Relaxed structures from a DFT study of Sc(Me-amd)Cp2 adsorbed on Al/Sc-terminated Al3Sc(111) precovered with 6.9 H per nm²

They can include metastable forms and reference structures, such as a clean host or a free molecule. Learned potentials proposed many of the starting structures, and made any amorphous part.

A slab (Al84C14H33N2Sc29), relaxed in rev-vdW-DF2 with the first 56 atoms held:
162
Lattice="15.3199 0 0 -7.66 13.2674 0 0 0 27.5" pbc="T T F"
Sc 0 0 6
Al 7.66 0 6
Al 2.736 0.948 6
Al 10.396 0.948 6
Sc 5.471 1.895 6
Al 13.131 1.895 6
Al 0.547 2.843 6
Al 8.207 2.843 6
Al 3.283 3.791 6
Sc 10.943 3.791 6
Al -1.641 4.738 6
Al 6.019 4.738 6
Sc 1.094 5.686 6
Al 8.754 5.686 6
Al -3.83 6.634 6
Al 3.83 6.634 6
Al -1.094 7.581 6
Sc 6.566 7.581 6
Al 1.641 8.529 6
Al 9.301 8.529 6
Sc -3.283 9.477 6
Al 4.377 9.477 6
Al -0.547 10.424 6
Al 7.113 10.424 6
Al -5.471 11.372 6
Sc 2.189 11.372 6
Al -2.736 12.32 6
Al 4.924 12.32 6
Al 6.019 0.316 8.364
Al 13.678 0.316 8.364
Al 1.094 1.264 8.364
Sc 8.754 1.264 8.364
Al 3.83 2.211 8.364
Al 11.49 2.211 8.364
Sc -1.094 3.159 8.364
Al 6.566 3.159 8.364
Al 1.641 4.107 8.364
Al 9.301 4.107 8.364
Sc 4.377 5.054 8.364
Al 12.037 5.054 8.364
Al -0.547 6.002 8.364
Al 7.113 6.002 8.364
Al 2.189 6.95 8.364
Sc 9.848 6.95 8.364
Al -2.736 7.897 8.364
Al 4.924 7.897 8.364
Sc 0 8.845 8.364
Al 7.66 8.845 8.364
Al -4.924 9.793 8.364
Al 2.736 9.793 8.364
Al -2.189 10.74 8.364
Sc 5.471 10.74 8.364
Al 0.547 11.688 8.364
Al 8.207 11.688 8.364
Sc -4.377 12.636 8.364
Al 3.283 12.636 8.364
Sc 12.002 0.629 10.745
Al 7.045 1.597 10.74
Sc 2.168 2.529 10.725
Al 9.841 2.557 10.741
Al 0.01 4.43 10.739
Sc 7.691 4.447 10.698
Al 2.717 5.359 10.735
Sc -2.168 6.315 10.71
Al 8.182 7.282 10.745
Sc 3.31 8.197 10.749
Al -1.653 9.162 10.733
Al 1.124 10.129 10.749
Sc 8.765 10.118 10.733
Sc -1.09 11.963 10.68
Al -6.014 12.955 10.731
Al 4.409 0.67 10.778
Al -0.548 1.58 10.778
Al 4.917 3.424 10.814
Al 12.581 3.46 10.778
Al 10.419 5.407 10.787
Al 5.463 6.261 10.807
Al 0.55 7.312 10.816
Al -4.379 8.234 10.766
Al 6.016 9.165 10.77
Al -3.813 11.089 10.765
Al 3.838 11.061 10.778
Al 6.561 11.986 10.789
Al 1.596 12.994 10.794
Al 7.5 0.062 13.04
Al 8.114 2.77 13.043
Al 2.812 0.92 13.115
Sc 10.933 3.831 13.135
Al 6.044 4.575 13.116
Al -1.609 4.671 13.122
Sc 1.077 5.697 13.127
Al 8.783 5.753 13.149
Al -3.784 6.732 13.135
Sc -3.262 9.543 13.121
Al -5.395 11.431 13.12
Al -2.697 12.42 13.134
Sc -7.58 13.251 13.127
Al 10.297 1.032 13.154
Al 13.169 1.847 13.197
Al 0.542 2.857 13.211
Al 3.285 3.807 13.186
Al 3.823 6.536 13.164
Sc 6.518 7.532 13.155
Al -1.119 7.609 13.166
Al 9.292 8.501 13.206
Al 1.679 8.582 13.2
Al 4.36 9.591 13.196
Al -0.498 10.345 13.165
Al 7.09 10.38 13.223
Sc 2.155 11.473 13.156
Al 5.01 12.306 13.175
H 1.251 1.321 14.148
H 12.188 5.131 14.132
H 7.109 5.816 14.122
H -0.682 6.043 14.144
H -5 9.95 14.148
H -2.037 10.848 14.132
H 8.373 11.584 14.146
H 0.354 11.731 14.114
Sc 5.491 1.887 14.203
H 11.523 2.147 14.165
H 3.513 2.226 14.193
H 2.22 7.064 14.152
H 9.427 4.61 14.305
H 4.855 7.273 14.332
H 2.678 13.06 14.349
H 7.906 1.087 15.847
H 7.122 3.709 16.001
C 6.924 1.45 16.171
C 6.504 2.838 16.232
C 5.765 0.643 16.383
H 11.637 0.81 16.429
H 11.85 4.525 16.408
H -1.912 12.824 16.392
C 5.103 2.846 16.489
H 9.934 5.813 16.465
C 4.659 1.502 16.57
H 4.483 3.735 16.579
H 3.632 1.185 16.74
H 12.495 2.894 16.724
C 11.841 3.681 17.113
C 10.44 3.192 17.333
C 11.118 0.843 17.403
N 10.115 1.891 17.446
N 9.404 4.035 17.496
C 9.583 5.473 17.455
H 2.964 13.14 17.537
H 8.617 5.959 17.643
Sc 8.169 2.424 18.056
H 12.257 4.046 18.067
H 11.878 0.952 18.198
H 10.299 5.832 18.216
H 5.484 1.379 19.313
C 6.446 1.719 19.688
H -0.014 13.1 19.757
C 7.586 0.908 19.914
H 6.135 3.923 19.909
C 6.792 3.059 19.994
C 8.642 1.747 20.357
C 8.151 3.08 20.407
H 9.651 1.426 20.606
H 8.718 3.959 20.703

A slab (Al84C14H33N2Sc29), relaxed in rev-vdW-DF2 with the first 56 atoms held:
162
Lattice="15.3199 0 0 -7.66 13.2674 0 0 0 27.5" pbc="T T F"
Sc 0 0 6
Al 7.66 0 6
Al 2.736 0.948 6
Al 10.396 0.948 6
Sc 5.471 1.895 6
Al 13.131 1.895 6
Al 0.547 2.843 6
Al 8.207 2.843 6
Al 3.283 3.791 6
Sc 10.943 3.791 6
Al -1.641 4.738 6
Al 6.019 4.738 6
Sc 1.094 5.686 6
Al 8.754 5.686 6
Al -3.83 6.634 6
Al 3.83 6.634 6
Al -1.094 7.581 6
Sc 6.566 7.581 6
Al 1.641 8.529 6
Al 9.301 8.529 6
Sc -3.283 9.477 6
Al 4.377 9.477 6
Al -0.547 10.424 6
Al 7.113 10.424 6
Al -5.471 11.372 6
Sc 2.189 11.372 6
Al -2.736 12.32 6
Al 4.924 12.32 6
Al 6.019 0.316 8.364
Al 13.678 0.316 8.364
Al 1.094 1.264 8.364
Sc 8.754 1.264 8.364
Al 3.83 2.211 8.364
Al 11.49 2.211 8.364
Sc -1.094 3.159 8.364
Al 6.566 3.159 8.364
Al 1.641 4.107 8.364
Al 9.301 4.107 8.364
Sc 4.377 5.054 8.364
Al 12.037 5.054 8.364
Al -0.547 6.002 8.364
Al 7.113 6.002 8.364
Al 2.189 6.95 8.364
Sc 9.848 6.95 8.364
Al -2.736 7.897 8.364
Al 4.924 7.897 8.364
Sc 0 8.845 8.364
Al 7.66 8.845 8.364
Al -4.924 9.793 8.364
Al 2.736 9.793 8.364
Al -2.189 10.74 8.364
Sc 5.471 10.74 8.364
Al 0.547 11.688 8.364
Al 8.207 11.688 8.364
Sc -4.377 12.636 8.364
Al 3.283 12.636 8.364
Sc 12.028 0.638 10.725
Al 7.069 1.588 10.748
Sc 2.178 2.519 10.712
Al 9.843 2.532 10.731
Sc 7.665 4.429 10.712
Al 2.718 5.368 10.736
Sc -2.182 6.316 10.724
Al 5.487 6.333 10.742
Sc 3.294 8.205 10.727
Al -1.634 9.152 10.731
Al 1.119 10.122 10.729
Sc 8.749 10.105 10.722
Sc -1.094 11.989 10.712
Al 6.576 12.025 10.741
Al 4.392 0.65 10.755
Al -0.541 1.59 10.777
Al 4.908 3.503 10.84
Al 12.585 3.465 10.774
Al -0.016 4.425 10.774
Al 10.387 5.374 10.776
Al 0.565 7.28 10.762
Al 8.219 7.282 10.776
Al -4.365 8.198 10.77
Al 6.001 9.185 10.772
Al -3.815 11.049 10.767
Al 3.832 11.075 10.765
Al -5.994 12.929 10.769
Al 1.616 12.969 10.759
Al 7.616 0.013 13.124
Al 2.764 0.854 13.126
Al 10.328 0.955 13.107
Al 8.206 2.777 13.111
Sc 10.901 3.751 13.13
Sc 1.099 5.718 13.128
Al -1.031 7.6 13.117
Sc 6.545 7.633 13.132
Sc -3.21 9.443 13.127
Al -0.482 10.358 13.123
Al 7.03 10.463 13.148
Sc 2.171 11.417 13.116
Al -2.747 12.313 13.148
Sc -7.618 13.252 13.128
Al 13.171 1.887 13.208
Al 0.527 2.88 13.195
Al 3.235 3.806 13.173
Al -1.67 4.698 13.2
Al 6.037 4.79 13.156
Al 8.736 5.729 13.203
Al 3.868 6.541 13.174
Al 11.471 6.59 13.204
Al 9.358 8.507 13.205
Al 1.671 8.579 13.177
Al 4.329 9.538 13.186
Al -5.414 11.303 13.178
Al 4.947 12.331 13.198
Sc 5.448 1.896 13.281
H 1.273 1.279 14.141
H 3.608 2.243 14.088
H 6.704 3.304 14.085
H -0.647 6.1 14.146
H 4.769 7.913 14.143
H 7.665 9.033 14.14
H -1.979 10.745 14.147
H 8.241 11.542 14.138
H 0.408 11.712 14.13
H 3.275 12.813 14.145
H 11.435 2.047 14.15
H 9.133 4.028 14.151
H 2.314 7.038 14.15
H -2.562 7.79 14.155
H 6.439 1.264 15.404
C 5.54 1.603 15.936
H -3.291 12.968 16.129
H 9.656 1.871 16.335
C 4.5 0.747 16.401
H 6.035 3.732 16.448
H 2.332 12.894 16.483
C 5.382 2.869 16.575
H 1.377 11.389 16.58
H -0.803 10.682 16.708
C 1.641 12.315 17.109
C 3.706 1.481 17.306
C 9.259 1.973 17.364
C 4.25 2.794 17.408
H 9.011 3.035 17.506
C 0.414 13.112 17.463
N 8.075 1.177 17.585
C -0.963 11.119 17.713
N -0.768 12.549 17.733
H 2.822 1.115 17.823
H 3.855 3.601 18.021
H -2.001 10.894 17.998
H 2.181 12.03 18.028
H 10.082 1.729 18.064
Sc 6.027 1.183 18.326
H -0.303 10.582 18.421
H 6.009 3.647 20.292
C 4.823 1.754 20.438
H 3.796 2.108 20.381
C 5.987 2.563 20.386
C 7.117 1.708 20.496
H 8.158 2.022 20.487
C 5.23 0.404 20.56
C 6.649 0.376 20.601
H -3.089 12.807 20.613
H -0.393 12.753 20.68

A slab (Al84C14H33N2Sc29), relaxed in rev-vdW-DF2 with the first 56 atoms held:
162
Lattice="15.3199 0 0 -7.66 13.2674 0 0 0 27.5" pbc="T T F"
Sc 0 0 6
Al 7.66 0 6
Al 2.736 0.948 6
Al 10.396 0.948 6
Sc 5.471 1.895 6
Al 13.131 1.895 6
Al 0.547 2.843 6
Al 8.207 2.843 6
Al 3.283 3.791 6
Sc 10.943 3.791 6
Al -1.641 4.738 6
Al 6.019 4.738 6
Sc 1.094 5.686 6
Al 8.754 5.686 6
Al -3.83 6.634 6
Al 3.83 6.634 6
Al -1.094 7.581 6
Sc 6.566 7.581 6
Al 1.641 8.529 6
Al 9.301 8.529 6
Sc -3.283 9.477 6
Al 4.377 9.477 6
Al -0.547 10.424 6
Al 7.113 10.424 6
Al -5.471 11.372 6
Sc 2.189 11.372 6
Al -2.736 12.32 6
Al 4.924 12.32 6
Al 6.019 0.316 8.364
Al 13.678 0.316 8.364
Al 1.094 1.264 8.364
Sc 8.754 1.264 8.364
Al 3.83 2.211 8.364
Al 11.49 2.211 8.364
Sc -1.094 3.159 8.364
Al 6.566 3.159 8.364
Al 1.641 4.107 8.364
Al 9.301 4.107 8.364
Sc 4.377 5.054 8.364
Al 12.037 5.054 8.364
Al -0.547 6.002 8.364
Al 7.113 6.002 8.364
Al 2.189 6.95 8.364
Sc 9.848 6.95 8.364
Al -2.736 7.897 8.364
Al 4.924 7.897 8.364
Sc 0 8.845 8.364
Al 7.66 8.845 8.364
Al -4.924 9.793 8.364
Al 2.736 9.793 8.364
Al -2.189 10.74 8.364
Sc 5.471 10.74 8.364
Al 0.547 11.688 8.364
Al 8.207 11.688 8.364
Sc -4.377 12.636 8.364
Al 3.283 12.636 8.364
Sc 12.012 0.63 10.732
Sc 2.171 2.526 10.72
Al 9.838 2.551 10.749
Al 0.012 4.429 10.741
Sc 7.685 4.455 10.702
Al 2.721 5.361 10.739
Sc -2.171 6.314 10.71
Al 8.187 7.288 10.739
Sc 3.298 8.2 10.73
Al -1.653 9.164 10.736
Al 1.125 10.123 10.742
Sc 8.767 10.119 10.736
Sc -1.08 11.97 10.693
Al -6.012 12.956 10.733
Al 4.414 0.67 10.784
Al -0.545 1.578 10.779
Al 7.052 1.597 10.755
Al 4.916 3.428 10.827
Al 12.58 3.462 10.774
Al 10.418 5.404 10.791
Al 5.466 6.275 10.787
Al 0.544 7.305 10.809
Al -4.376 8.235 10.766
Al 6.008 9.165 10.779
Al -3.81 11.092 10.77
Al 3.842 11.067 10.78
Al 6.568 11.988 10.783
Al 1.606 12.983 10.778
Al 8.095 2.792 13.041
Al 7.548 0.058 13.086
Al 2.81 0.917 13.115
Al 10.275 1.012 13.143
Sc 10.929 3.818 13.138
Al 6.018 4.623 13.135
Al -1.612 4.661 13.125
Sc 1.081 5.696 13.126
Al 3.836 6.533 13.143
Al -3.782 6.727 13.14
Sc 6.534 7.541 13.136
Sc -3.261 9.541 13.124
Al -5.395 11.431 13.124
Sc 2.167 11.434 13.134
Al -2.681 12.424 13.144
Sc -7.596 13.245 13.129
Al 13.166 1.846 13.176
Al 0.543 2.851 13.203
Al 3.276 3.792 13.186
Al 8.786 5.751 13.155
Al -1.116 7.604 13.169
Al 9.294 8.501 13.207
Al 1.674 8.57 13.18
Al 4.364 9.532 13.222
Al -0.497 10.341 13.168
Al 7.09 10.385 13.221
Al 4.973 12.307 13.21
H 1.244 1.313 14.144
H 12.178 5.131 14.133
H 7.102 5.838 14.142
H -0.683 6.026 14.143
H 2.263 7.046 14.141
H -2.034 10.844 14.139
H 0.387 11.721 14.129
Sc 5.499 1.901 14.195
H 11.453 2.1 14.156
H 3.515 2.219 14.193
H 4.764 7.718 14.175
H -4.994 9.958 14.154
H 8.37 11.585 14.15
H 3.178 12.886 14.171
H 9.421 4.598 14.312
H 7.834 0.957 15.904
H 7.288 3.641 15.919
C 6.886 1.419 16.192
C 6.593 2.84 16.185
C 5.656 0.733 16.431
H 11.552 0.81 16.361
C 5.196 2.989 16.433
H 12.414 2.865 16.541
H 4.66 3.934 16.484
H 11.88 4.566 16.524
H 9.953 5.841 16.508
H -2.122 12.921 16.486
C 4.633 1.695 16.576
H 3.582 1.481 16.756
C 11.846 3.626 17.091
C 11.038 0.822 17.337
C 10.431 3.189 17.334
N 10.067 1.895 17.427
H 2.858 13.128 17.44
N 9.428 4.061 17.54
C 9.644 5.494 17.51
H 8.701 6.002 17.753
H 11.806 0.88 18.13
Sc 8.145 2.471 18.064
H 12.348 3.799 18.059
H 10.406 5.824 18.239
H 5.305 2.459 19.409
H 6.614 0.108 19.461
C 6.331 2.31 19.737
C 7.023 1.071 19.758
C 8.344 1.314 20.217
C 7.222 3.318 20.185
H 9.128 0.569 20.338
H 6.997 4.38 20.27
C 8.468 2.705 20.479
H 9.364 3.214 20.828

A slab (Al84C14H33N2Sc29), relaxed in rev-vdW-DF2 with the first 56 atoms held:
162
Lattice="15.3199 0 0 -7.66 13.2674 0 0 0 27.5" pbc="T T F"
Sc 0 0 6
Al 7.66 0 6
Al 2.736 0.948 6
Al 10.396 0.948 6
Sc 5.471 1.895 6
Al 13.131 1.895 6
Al 0.547 2.843 6
Al 8.207 2.843 6
Al 3.283 3.791 6
Sc 10.943 3.791 6
Al -1.641 4.738 6
Al 6.019 4.738 6
Sc 1.094 5.686 6
Al 8.754 5.686 6
Al -3.83 6.634 6
Al 3.83 6.634 6
Al -1.094 7.581 6
Sc 6.566 7.581 6
Al 1.641 8.529 6
Al 9.301 8.529 6
Sc -3.283 9.477 6
Al 4.377 9.477 6
Al -0.547 10.424 6
Al 7.113 10.424 6
Al -5.471 11.372 6
Sc 2.189 11.372 6
Al -2.736 12.32 6
Al 4.924 12.32 6
Al 6.019 0.316 8.364
Al 13.678 0.316 8.364
Al 1.094 1.264 8.364
Sc 8.754 1.264 8.364
Al 3.83 2.211 8.364
Al 11.49 2.211 8.364
Sc -1.094 3.159 8.364
Al 6.566 3.159 8.364
Al 1.641 4.107 8.364
Al 9.301 4.107 8.364
Sc 4.377 5.054 8.364
Al 12.037 5.054 8.364
Al -0.547 6.002 8.364
Al 7.113 6.002 8.364
Al 2.189 6.95 8.364
Sc 9.848 6.95 8.364
Al -2.736 7.897 8.364
Al 4.924 7.897 8.364
Sc 0 8.845 8.364
Al 7.66 8.845 8.364
Al -4.924 9.793 8.364
Al 2.736 9.793 8.364
Al -2.189 10.74 8.364
Sc 5.471 10.74 8.364
Al 0.547 11.688 8.364
Al 8.207 11.688 8.364
Sc -4.377 12.636 8.364
Al 3.283 12.636 8.364
Sc 12.028 0.638 10.726
Al 7.068 1.587 10.747
Sc 2.179 2.517 10.713
Al 9.842 2.531 10.731
Sc 7.665 4.429 10.712
Al 2.719 5.367 10.737
Sc -2.182 6.315 10.724
Al 5.487 6.333 10.741
Sc 3.294 8.205 10.726
Al -1.634 9.151 10.731
Al 1.119 10.121 10.727
Sc 8.75 10.105 10.722
Sc -1.094 11.989 10.713
Al 6.576 12.024 10.741
Al 4.391 0.649 10.758
Al -0.54 1.589 10.777
Al 4.909 3.502 10.838
Al 12.586 3.465 10.773
Al -0.015 4.424 10.774
Al 10.387 5.374 10.775
Al 0.565 7.279 10.762
Al 8.219 7.282 10.776
Al -4.365 8.198 10.77
Al 6.001 9.184 10.772
Al -3.815 11.049 10.768
Al 3.833 11.074 10.764
Al -5.994 12.929 10.77
Al 1.615 12.97 10.758
Al 7.616 0.013 13.127
Al 2.765 0.849 13.134
Al 10.328 0.953 13.108
Al 8.207 2.777 13.11
Sc 10.901 3.751 13.127
Sc 1.099 5.717 13.128
Al -1.031 7.599 13.116
Sc 6.545 7.632 13.132
Sc -3.21 9.443 13.127
Al -0.481 10.358 13.124
Al 7.029 10.463 13.148
Sc 2.171 11.415 13.11
Sc -7.619 13.251 13.128
Al 13.17 1.887 13.209
Al 0.527 2.878 13.196
Al 3.235 3.804 13.172
Al -1.67 4.697 13.2
Al 6.037 4.791 13.152
Al 8.737 5.73 13.202
Al 3.868 6.54 13.173
Al 11.471 6.59 13.204
Al 9.358 8.507 13.204
Al 1.671 8.578 13.175
Al 4.329 9.537 13.185
Al -5.414 11.303 13.18
Al -2.747 12.313 13.152
Al 4.945 12.329 13.199
Sc 5.449 1.896 13.281
H 1.268 1.281 14.141
H 3.605 2.223 14.092
H 6.699 3.316 14.079
H -0.647 6.101 14.146
H 2.314 7.037 14.149
H 4.769 7.913 14.142
H 7.665 9.033 14.14
H 8.239 11.541 14.138
H 0.417 11.714 14.128
H 3.27 12.803 14.147
H 11.431 2.05 14.152
H 9.136 4.023 14.151
H -2.562 7.789 14.153
H -1.977 10.742 14.151
H 6.519 1.423 15.41
C 5.577 1.637 15.932
H -2.906 12.841 16.237
H 5.705 3.84 16.334
C 4.704 0.64 16.456
C 5.207 2.888 16.508
H 0.806 11.682 16.526
H 2.503 13.18 16.545
H 10.493 1.659 16.672
H 9.362 3.628 16.673
C 10.034 0.801 17.178
C 3.803 1.271 17.336
C 4.115 2.662 17.369
C 8.582 1.052 17.486
C 0.39 11.944 17.518
N 7.682 0.07 17.616
N 8.08 2.272 17.7
C 8.898 3.462 17.664
H -0.506 11.323 17.661
H 3.003 0.784 17.889
H 3.59 3.419 17.947
H 8.267 4.338 17.872
H 10.59 0.626 18.115
Sc 6.165 1.458 18.325
H 1.131 11.638 18.283
H 9.709 3.452 18.417
H -2.873 12.719 20.34
C 5.364 0.371 20.412
C 4.838 1.687 20.429
H 3.786 1.954 20.364
C 6.778 0.464 20.52
C 5.922 2.593 20.526
H -0.186 12.896 20.537
C 7.122 1.836 20.59
H 5.848 3.679 20.554
H 8.128 2.241 20.666

A slab (Al84C14H33N2Sc29), relaxed in rev-vdW-DF2 with the first 56 atoms held:
162
Lattice="15.3199 0 0 -7.66 13.2674 0 0 0 27.5" pbc="T T F"
Sc 0 0 6
Al 7.66 0 6
Al 2.736 0.948 6
Al 10.396 0.948 6
Sc 5.471 1.895 6
Al 13.131 1.895 6
Al 0.547 2.843 6
Al 8.207 2.843 6
Al 3.283 3.791 6
Sc 10.943 3.791 6
Al -1.641 4.738 6
Al 6.019 4.738 6
Sc 1.094 5.686 6
Al 8.754 5.686 6
Al -3.83 6.634 6
Al 3.83 6.634 6
Al -1.094 7.581 6
Sc 6.566 7.581 6
Al 1.641 8.529 6
Al 9.301 8.529 6
Sc -3.283 9.477 6
Al 4.377 9.477 6
Al -0.547 10.424 6
Al 7.113 10.424 6
Al -5.471 11.372 6
Sc 2.189 11.372 6
Al -2.736 12.32 6
Al 4.924 12.32 6
Al 6.019 0.316 8.364
Al 13.678 0.316 8.364
Al 1.094 1.264 8.364
Sc 8.754 1.264 8.364
Al 3.83 2.211 8.364
Al 11.49 2.211 8.364
Sc -1.094 3.159 8.364
Al 6.566 3.159 8.364
Al 1.641 4.107 8.364
Al 9.301 4.107 8.364
Sc 4.377 5.054 8.364
Al 12.037 5.054 8.364
Al -0.547 6.002 8.364
Al 7.113 6.002 8.364
Al 2.189 6.95 8.364
Sc 9.848 6.95 8.364
Al -2.736 7.897 8.364
Al 4.924 7.897 8.364
Sc 0 8.845 8.364
Al 7.66 8.845 8.364
Al -4.924 9.793 8.364
Al 2.736 9.793 8.364
Al -2.189 10.74 8.364
Sc 5.471 10.74 8.364
Al 0.547 11.688 8.364
Al 8.207 11.688 8.364
Sc -4.377 12.636 8.364
Al 3.283 12.636 8.364
Al 4.399 0.645 10.731
Sc 12.033 0.627 10.722
Sc 2.187 2.515 10.728
Al 9.861 2.548 10.738
Al 0.012 4.424 10.733
Sc 7.652 4.428 10.726
Al 2.702 5.371 10.729
Sc -2.189 6.302 10.71
Al 5.464 6.321 10.736
Sc 3.281 8.214 10.725
Al 1.108 10.127 10.743
Sc 8.753 10.107 10.712
Sc -1.081 12.004 10.715
Al -6.009 12.944 10.734
Al -0.531 1.57 10.769
Al 7.114 1.601 10.763
Al 12.608 3.447 10.768
Al 4.898 3.491 10.762
Al 10.404 5.382 10.774
Al 0.531 7.305 10.801
Al 8.209 7.254 10.772
Al -4.388 8.225 10.797
Al -1.673 9.166 10.752
Al 6.002 9.161 10.776
Al -3.805 11.062 10.794
Al 3.841 11.07 10.778
Al 6.575 11.987 10.771
Al 1.626 12.977 10.771
Al 2.803 0.881 13.131
Al 10.318 0.988 13.148
Sc 5.451 1.94 13.116
Sc 10.987 3.772 13.129
Al -1.595 4.651 13.126
Al 5.939 4.741 13.118
Sc 1.073 5.699 13.119
Al 3.809 6.561 13.136
Al 11.471 6.647 13.146
Sc 6.518 7.536 13.133
Al -1.121 7.582 13.116
Al -5.41 11.392 13.101
Sc 2.172 11.425 13.133
Sc -7.585 13.235 13.13
Al 7.613 0.061 13.174
Al 13.195 1.827 13.177
Al 8.229 2.849 13.198
Al 0.538 2.853 13.213
Al 3.225 3.814 13.178
Al 8.789 5.673 13.195
Al 9.254 8.478 13.181
Al 1.663 8.575 13.175
Al 4.36 9.52 13.208
Al -0.49 10.333 13.167
Al 7.092 10.38 13.2
Al 4.983 12.299 13.204
Al -2.702 12.371 13.178
Sc -3.268 9.492 13.283
H 11.544 2.072 14.144
H 3.696 2.23 14.143
H 6.558 3.329 14.147
H 12.238 5.056 14.137
H -0.683 6.037 14.131
H 2.248 7.049 14.146
H -5.112 9.868 14.087
H -2.013 10.895 14.104
H 8.376 11.572 14.15
H 0.399 11.722 14.136
H 3.282 12.831 14.146
H 1.31 1.259 14.155
H 7.036 5.83 14.151
H 4.75 7.796 14.159
H -3.655 8.355 15.378
C -3.153 9.155 15.941
H -1.062 8.363 16.113
H 9.936 4.866 16.162
H 8.628 6.76 16.424
C -1.809 9.097 16.412
H -1.792 4.891 16.513
H -4.853 10.507 16.5
C -3.809 10.223 16.621
H 11.436 4.086 16.742
C 10.641 4.792 17.006
C 11.183 6.152 17.36
C 8.95 7.11 17.424
C -1.638 10.124 17.363
C -1.819 5.397 17.497
N 10.386 7.213 17.537
C -2.875 10.821 17.489
H -0.836 5.868 17.64
N -2.844 6.412 17.572
H 8.502 8.102 17.576
H 10.077 4.377 17.859
H -0.719 10.354 17.898
H -3.062 11.675 18.134
H 8.506 6.426 18.174
H -1.925 4.616 18.274
Sc -3.29 8.414 18.299
H -5.126 9.847 20.44
H -2.634 6.265 20.516
H 10.139 7.15 20.485
C -2.95 7.305 20.501
C -4.287 7.769 20.486
C -2.092 8.437 20.482
H -1.003 8.415 20.489
C -4.258 9.19 20.457
C -2.902 9.599 20.468
H -2.544 10.625 20.457

A slab (Al84C14H33N2Sc29), relaxed in rev-vdW-DF2 with the first 56 atoms held:
162
Lattice="15.3199 0 0 -7.66 13.2674 0 0 0 27.5" pbc="T T F"
Sc 0 0 6
Al 7.66 0 6
Al 2.736 0.948 6
Al 10.396 0.948 6
Sc 5.471 1.895 6
Al 13.131 1.895 6
Al 0.547 2.843 6
Al 8.207 2.843 6
Al 3.283 3.791 6
Sc 10.943 3.791 6
Al -1.641 4.738 6
Al 6.018 4.738 6
Sc 1.094 5.686 6
Al 8.754 5.686 6
Al -3.83 6.634 6
Al 3.83 6.634 6
Al -1.094 7.581 6
Sc 6.566 7.581 6
Al 1.641 8.529 6
Al 9.301 8.529 6
Sc -3.283 9.477 6
Al 4.377 9.477 6
Al -0.547 10.424 6
Al 7.113 10.424 6
Al -5.471 11.372 6
Sc 2.189 11.372 6
Al -2.736 12.32 6
Al 4.924 12.32 6
Al 6.018 0.316 8.364
Al 13.678 0.316 8.364
Al 1.094 1.264 8.364
Sc 8.754 1.264 8.364
Al 3.83 2.211 8.364
Al 11.49 2.211 8.364
Sc -1.094 3.159 8.364
Al 6.566 3.159 8.364
Al 1.641 4.107 8.364
Al 9.301 4.107 8.364
Sc 4.377 5.054 8.364
Al 12.037 5.054 8.364
Al -0.547 6.002 8.364
Al 7.113 6.002 8.364
Al 2.189 6.95 8.364
Sc 9.848 6.95 8.364
Al -2.736 7.897 8.364
Al 4.924 7.897 8.364
Sc 0 8.845 8.364
Al 7.66 8.845 8.364
Al -4.924 9.793 8.364
Al 2.736 9.793 8.364
Al -2.189 10.74 8.364
Sc 5.471 10.74 8.364
Al 0.547 11.688 8.364
Al 8.207 11.688 8.364
Sc -4.377 12.636 8.364
Al 3.283 12.636 8.364
Al 4.387 0.64 10.733
Sc 12.034 0.645 10.714
Al 7.083 1.581 10.731
Sc 2.187 2.515 10.724
Al 9.842 2.529 10.736
Sc 7.662 4.421 10.728
Al 2.715 5.366 10.734
Sc -2.182 6.317 10.724
Al 5.491 6.332 10.74
Sc 3.297 8.202 10.714
Al -1.633 9.158 10.732
Al 1.122 10.137 10.749
Sc 8.748 10.103 10.718
Sc -1.105 11.997 10.714
Al 6.575 12.024 10.738
Al -0.533 1.591 10.775
Al 4.906 3.515 10.806
Al 12.585 3.467 10.775
Al -0.014 4.424 10.776
Al 10.385 5.372 10.778
Al 0.566 7.28 10.762
Al 8.22 7.277 10.779
Al -4.367 8.196 10.771
Al 6 9.187 10.77
Al -3.817 11.047 10.767
Al 3.821 11.084 10.787
Al -5.995 12.928 10.769
Al 1.616 12.956 10.792
Al 2.782 0.86 13.135
Al 10.32 0.957 13.101
Sc 5.446 1.911 13.119
Al 8.187 2.773 13.139
Sc 10.898 3.748 13.133
Sc 1.098 5.716 13.129
Al -1.038 7.6 13.119
Sc 6.549 7.63 13.131
Al 1.671 8.563 13.115
Sc -3.214 9.445 13.127
Al 4.343 9.522 13.136
Al -0.498 10.35 13.12
Al 7.042 10.464 13.135
Sc -7.611 13.255 13.129
Al 7.596 0.028 13.177
Al 13.174 1.889 13.203
Al 0.53 2.883 13.202
Al 3.241 3.802 13.176
Al -1.672 4.699 13.197
Al 6.034 4.783 13.178
Al 8.736 5.73 13.215
Al 3.87 6.536 13.171
Al 11.469 6.587 13.208
Al 9.357 8.508 13.203
Al -5.412 11.302 13.168
Al -2.748 12.329 13.202
Al 4.967 12.336 13.172
Sc 2.169 11.402 13.274
H 11.442 2.042 14.145
H 3.695 2.234 14.138
H 6.626 3.259 14.145
H 2.307 7.048 14.146
H 4.77 7.917 14.137
H 7.666 9.037 14.136
H -2.002 10.759 14.142
H 8.261 11.547 14.141
H 0.325 11.721 14.09
H 3.361 12.849 14.089
H 1.301 1.257 14.153
H 9.129 4 14.164
H -0.642 6.117 14.154
H -2.584 7.782 14.151
H 3.197 10.867 15.426
C 2.258 11.119 15.935
H 1.27 9.116 16.109
H 10.195 0.019 16.446
C 1.291 10.171 16.374
H 6.275 11.801 16.416
H 5.987 8.041 16.524
H 6.862 9.593 16.621
C 1.963 12.368 16.56
H 3.9 7.098 16.719
C 6.177 8.923 17.154
C 0.405 10.83 17.252
C 0.819 12.189 17.361
C 4.89 9.611 17.519
C 5.879 11.841 17.45
H 5.538 12.872 17.621
C 3.693 7.501 17.729
H -0.455 10.383 17.747
N 4.772 10.936 17.657
N 3.76 8.942 17.776
H 2.679 7.178 18.003
H 0.33 12.958 17.954
H 6.687 8.57 18.066
H 6.725 11.655 18.14
Sc 2.712 10.758 18.341
H 4.396 7.013 18.432
H 0.384 11.607 20.322
H 2.542 13.224 20.3
C 1.42 11.291 20.412
C 2.555 12.14 20.395
C 1.871 9.956 20.548
C 3.711 11.327 20.543
H 1.242 9.068 20.583
C 3.288 9.979 20.635
H 4.74 11.677 20.566
H 3.935 9.111 20.736
